Compound & Space group & Functional & Result \\
\hline
CoSnS & P21/c & r2SCAN & rms vibrational amplitude of cobalt along a single axis at T = 0 K 0.037 Å; rms vibrational amplitude of tin along a single axis at T = 0 K 0.034 Å; rms vibrational amplitude of sulfur along a single axis at T = 0 K 0.044 Å \\
Chevrel-phase Mo3Te4 & - & r2SCAN & rms vibrational amplitude of molybdenum along a single axis at T = 0 K 0.035 Å; rms vibrational amplitude of tellurium along a single axis at T = 0 K 0.039 Å \\
Ti3Pt & Pm-3n & r2SCAN & rms vibrational amplitude of titanium along a single axis at T = 0 K 0.044 Å; rms vibrational amplitude of platinum along a single axis at T = 0 K 0.029 Å \\
RbK2Br3 & P-3m1 & r2SCAN+rVV10 & rms vibrational amplitude of rubidium along a single axis at T = 0 K 0.056 Å; rms vibrational amplitude of potassium along a single axis at T = 0 K 0.067 Å; rms vibrational amplitude of bromine along a single axis at T = 0 K 0.057 Å \\
LiUO2(PO4)·4H2O & P4/n & r2SCAN+rVV10 & rms vibrational amplitude of lithium along a single axis at T = 0 K 0.089 Å; rms vibrational amplitude of uranium along a single axis at T = 0 K 0.032 Å; rms vibrational amplitude of hydrogen along a single axis at T = 0 K 0.143 Å; rms vibrational amplitude of phosphorus along a single axis at T = 0 K 0.044 Å; rms vibrational amplitude of oxygen along a single axis at T = 0 K 0.071 Å \\
Ag (silver) & Fm-3m & r2SCAN & rms vibrational amplitude of silver along a single axis at T = 0 K 0.041 Å \\
LiHoSe2 & R-3m & r2SCAN & rms vibrational amplitude of lithium along a single axis at T = 0 K 0.119 Å; rms vibrational amplitude of holmium along a single axis at T = 0 K 0.036 Å; rms vibrational amplitude of selenium along a single axis at T = 0 K 0.042 Å \\
ScZr6N8 & Fm-3m & r2SCAN & rms vibrational amplitude of scandium along a single axis at T = 0 K 0.036 Å; rms vibrational amplitude of zirconium along a single axis at T = 0 K 0.033 Å; rms vibrational amplitude of nitrogen along a single axis at T = 0 K 0.051 Å \\
FeB-type YPt & Pnma & r2SCAN & rms vibrational amplitude of yttrium along a single axis at T = 0 K 0.039 Å; rms vibrational amplitude of platinum along a single axis at T = 0 K 0.034 Å \\
Hf3GaC2 & P63/mmc & r2SCAN & rms vibrational amplitude of hafnium along a single axis at T = 0 K 0.026 Å; rms vibrational amplitude of gallium along a single axis at T = 0 K 0.049 Å; rms vibrational amplitude of carbon along a single axis at T = 0 K 0.050 Å \\
Fe3GaGe2 & P6/mmm & r2SCAN & rms vibrational amplitude of iron along a single axis at T = 0 K 0.038 Å; rms vibrational amplitude of gallium along a single axis at T = 0 K 0.042 Å; rms vibrational amplitude of germanium along a single axis at T = 0 K 0.041 Å \\
Al4CO4 (aluminum tetraoxycarbide) & Cmc21 & r2SCAN & rms vibrational amplitude of aluminum along a single axis at T = 0 K 0.043 Å; rms vibrational amplitude of carbon along a single axis at T = 0 K 0.050 Å; rms vibrational amplitude of oxygen along a single axis at T = 0 K 0.053 Å \\
Sr2CaTe3 & P-3m1 & r2SCAN+rVV10 & rms vibrational amplitude of strontium along a single axis at T = 0 K 0.045 Å; rms vibrational amplitude of calcium along a single axis at T = 0 K 0.055 Å; rms vibrational amplitude of tellurium along a single axis at T = 0 K 0.041 Å \\
C14 NbCo2 & P63/mmc & r2SCAN & rms vibrational amplitude of niobium along a single axis at T = 0 K 0.039 Å; rms vibrational amplitude of cobalt along a single axis at T = 0 K 0.041 Å \\
SnB2O3F2 & P31m & r2SCAN+rVV10 & rms vibrational amplitude of tin along a single axis at T = 0 K 0.038 Å; rms vibrational amplitude of boron along a single axis at T = 0 K 0.050 Å; rms vibrational amplitude of oxygen along a single axis at T = 0 K 0.052 Å; rms vibrational amplitude of fluorine along a single axis at T = 0 K 0.057 Å \\
Zr4Al3 & P6/mmm & r2SCAN & rms vibrational amplitude of zirconium along a single axis at T = 0 K 0.036 Å; rms vibrational amplitude of aluminum along a single axis at T = 0 K 0.051 Å \\
Ca2NH (calcium nitride hydride) & Fd-3m & r2SCAN & rms vibrational amplitude of calcium along a single axis at T = 0 K 0.048 Å; rms vibrational amplitude of nitrogen along a single axis at T = 0 K 0.060 Å; rms vibrational amplitude of hydrogen along a single axis at T = 0 K 0.162 Å \\
Sm2US5 & Pnma & r2SCAN & rms vibrational amplitude of samarium along a single axis at T = 0 K 0.035 Å; rms vibrational amplitude of uranium along a single axis at T = 0 K 0.030 Å; rms vibrational amplitude of sulfur along a single axis at T = 0 K 0.051 Å \\
Ba2YS3 & C2/m & r2SCAN+rVV10 & rms vibrational amplitude of barium along a single axis at T = 0 K 0.038 Å; rms vibrational amplitude of yttrium along a single axis at T = 0 K 0.041 Å; rms vibrational amplitude of sulfur along a single axis at T = 0 K 0.052 Å \\
YCr(BO3)2 & R-3 & r2SCAN+U & rms vibrational amplitude of yttrium along a single axis at T = 0 K 0.037 Å; rms vibrational amplitude of chromium along a single axis at T = 0 K 0.036 Å; rms vibrational amplitude of boron along a single axis at T = 0 K 0.051 Å; rms vibrational amplitude of oxygen along a single axis at T = 0 K 0.054 Å \\
Ba3GeS5 & Pnma & r2SCAN+rVV10 & rms vibrational amplitude of barium along a single axis at T = 0 K 0.042 Å; rms vibrational amplitude of germanium along a single axis at T = 0 K 0.040 Å; rms vibrational amplitude of sulfur along a single axis at T = 0 K 0.058 Å \\
alpha-NiMoO4 & C2/m & r2SCAN+U & rms vibrational amplitude of nickel along a single axis at T = 0 K 0.039 Å; rms vibrational amplitude of molybdenum along a single axis at T = 0 K 0.032 Å; rms vibrational amplitude of oxygen along a single axis at T = 0 K 0.058 Å \\
Sc5Sb4S & I4/mmm & r2SCAN & rms vibrational amplitude of scandium along a single axis at T = 0 K 0.053 Å; rms vibrational amplitude of antimony along a single axis at T = 0 K 0.036 Å; rms vibrational amplitude of sulfur along a single axis at T = 0 K 0.057 Å \\
Rb2ZnH4 & Pnma & r2SCAN & rms vibrational amplitude of rubidium along a single axis at T = 0 K 0.056 Å; rms vibrational amplitude of zinc along a single axis at T = 0 K 0.054 Å; rms vibrational amplitude of hydrogen along a single axis at T = 0 K 0.166 Å \\